Computed values

With DFT (PBEsol), we obtain for Mg2Cd3ZnSe6 (P-4m2, no. 115) (remark: doubtful) a static dielectric constant of 9.5.
With DFT (PBEsol), we obtain for K2Li4LaAcAs4 (C2/m, no. 12) ((001) in-plane biaxial strain of -0.5%) (remark: doubtful) a static dielectric constant of 20.5.
With DFT (PBEsol), we obtain for Rb2TlTaSe4 (I-42m) a static dielectric constant of 11.5.
Calculations on Y6Al5InO18 (Cm, no. 8) with r2SCAN meta-GGA yield a static dielectric constant of 11.8.
Calculations on MgGaAlSe3Te (P1, no. 1) with DFT (PBEsol) yield a static dielectric constant of 9.7.
Calculations on CsKSe (F-43m, no. 216) with DFT (PBEsol) yield a static dielectric constant of 6.9.
With r²SCAN+D3(BJ)-ATM, we obtain for AlVO4 (Cmcm) a static dielectric constant of 9.0.
Calculations on ordered Rb2S0.5Se0.5 (P4/mmm, no. 123) ((001) in-plane biaxial strain of +0.5%) with DFT (PBEsol) yield a static dielectric constant of 6.3.
Calculations on KLa2TaS4O2 (P-1) with DFT (PBEsol) yield a static dielectric constant of 27.6.
Calculations on BeZn5SSe5 (Pm, no. 6) (P = 1.5 GPa) with DFT (PBEsol) yield a static dielectric constant of 9.5.
Calculations on YAlF6 (Fm-3m) (+3% biaxial strain in the (001) plane, other dimensions held) with BLYP yield a static dielectric constant of 6.4.
With DFT (PBEsol), we obtain for Fr2TlGaCl6 (Fm-3m, no. 225) a static dielectric constant of 13.4.
Calculations on AlGa4Sb2As3 (Cm) with r2SCAN meta-GGA (remark: doubtful) yield a static dielectric constant of 14.1.
Calculations on BaRaPd2O6 (P3m1, no. 156) with DFT (PBEsol) yield a static dielectric constant of 14.9.
With r2SCAN meta-GGA, we obtain for GeO2 (Pna21, no. 33) (ε_[100] = +1%, uniaxial) a static dielectric constant of 5.1. In experiments on unstrained GeO2 (phase not stated), the static permittivity is 7.44 (in the basal plane, 298 K, infrared).
With r2SCAN meta-GGA, we obtain for TaAsO5 (P4/nmm, no. 129) a static dielectric constant of 15.0.